| compound | system | functional | remark | result |
|---|---|---|---|---|
| Ca-W co-doped m-Hf0.5Zr0.5O2 (P21/c), 6.25 cat% Ca and 6.25 cat% W | fully relaxed Hf14Zr14Ca2W2O64 supercell, one special quasi-random structure | r2SCAN+rVV10 | not checked against measurements | isotropic aggregate bulk modulus, (K_V + K_R)/2 164 GPa; Hill-averaged shear modulus 91 GPa |
| amorphous Ga-Zn oxide (Ga:Zn = 1:5) | O atom (bonded to 2 Ga and 1 Zn; 2.86 Å from the defect) at interstitial H (charge -1; as a hydroxyl; nearest metals Zn at 2.2 Å, Ga at 2.3 Å, Zn at 2.5 Å, Zn at 2.6 Å and Zn at 2.7 Å) | r2SCAN | such values missed their lab check; a learned potential made the glass; metals trap two of the electrons, and in HSE06 such forms are almost never as stable as charge +1; includes a lasting rearrangement of the glass | electric quadrupole coupling constant C_Q of the O-17 nucleus 4.81 MHz; η_Q 0.59 |
| antiparallel bilayer SnSe2 halfway between the AbC AcB and AbC BaC stackings | under -2% biaxial strain, stacking listed bottom to top, anions in uppercase | optB86b-vdW | not checked against measurements; sensitive to the choice of valence shells | ΔE vs. AbC AcB stacking 21.08 meV per unit cell; interlayer gap Δz between the interfacial atomic planes 3.128 Å |
| gaseous ZrF2(OH) | name: difluoro(hydroxo)zirconium | ωB97M-V without VV10//ωB97X-D3(BJ) | - | permanent dipole moment (PDM) 2.49 D |